Computed values

We ran DFT (PBEsol) on Nb randomly substituted for Sc in scandium trialuminide (Al₃Sc) in No. 221 (Sc-site fraction 48%, overall site fraction 12.0/100) and found that its crystallographic density Dx is 3.80 g/cm^3 and its volume change relative to the perfect crystal with the same number of lattice sites (uncertainty at least 0.5 percentage points) is -4.0 %.
We ran rev-vdW-DF2 on solid C4ClF10Sb (SMILES FC(F)(F)[C](F)(F)[Sb]([Cl])[C](F)(F)C(F)(F)F) (molecular crystal, sp. gr. P21/c, Z(primitive) = 4) (remark: the crystal's bond lengths may be wrong, to judge by measurements) and found that its mass per unit volume is 2.750 g/cm^3, its unique-axis lattice constant is 10.640 Å and its lowest Γ-point optical phonon wavenumber is 16 cm-1.